DFT results

Calculations on W2S3Se in No. 11 with PBE+D3(BJ) yield an energy relative to the Pmm2 order of -0.276 meV/atom.